First-principles data

1. Sn₈CuY₄ (#25), La substituting for Y (site 2 of 4), on 1 of 8 sublattice sites: r2SCAN DOS within ~0.4 eV of EF 0.356 states/eV per atom
2. Ti₁₁Sb₅ (#5), neutral Ti-on-Sb antisite (site 2 of 2), supercell size: 32 atoms: HSE06 DOS within ~0.4 eV of EF 0.643 states/eV per atom
3. ordered Hf₀.₆Ti₀.₄S₀.₄Se₁.₆ (#156), neutral Hf-site vacancy (site 3 of 3), supercell size: 45 atoms: rVV10 DOS within ~0.4 eV of EF 0.313 states/eV per atom
4. FeRh2Co (I-4m2), neutral Co vacancy, 32-atom cell: HSE12s DOS within ~0.4 eV of EF 0.448 states/eV per atom, spin polarization ratio near the Fermi energy -44.22 %, maximum atom-resolved spin moment 3.700 μB
5. GdMnSi (P4/nmm), neutral Gd vacancy, 24-atom cell: HSE06 DOS within ~0.4 eV of EF 0.452 states/eV per atom, spin polarization ratio near the Fermi energy 1.12 %, cell spin magnetic moment 83.61 μB, maximum atom-resolved spin moment 7.348 μB
6. GaAgV (#129), W substituting for vanadium, on 1 of 8 sublattice sites: r²SCAN+SOC DOS within ~0.4 eV of EF 0.449 states/eV per atom
7. beta-MoB₂ (#166): HISS DOS within ~0.4 eV of EF 0.243 states/eV per atom
8. Ga₃CuPd₄Y₂ (#21), Ni substituting for Pd (site 2 of 3), on 1 of 12 sublattice sites: r2SCAN DOS within ~0.4 eV of EF 0.500 states/eV per atom
9. La3Se2S (P-3m1), neutral La vacancy (next to 6 Se), 24-atom cell: PBEsol DOS within ~0.4 eV of EF 0.482 states/eV per atom
10. Zn₂CuTi₃ (#123), neutral Cu-on-Zn antisite, supercell size: 24 atoms: r2SCAN DOS within ~0.4 eV of EF 1.106 states/eV per atom
11. GaFeMn₂ (#123), neutral Ga-site vacancy, supercell size: 32 atoms: PBEsol DOS within ~0.4 eV of EF 0.997 states/eV per atom, spin polarization ratio near the Fermi energy 13.54 %, maximum atom-resolved spin moment 2.095 μB
12. Cu₃SrO₄ (#223), In substituting for Cu, on 1 of 12 sublattice sites: vdW-DF-cx DOS within ~0.4 eV of EF 0.378 states/eV per atom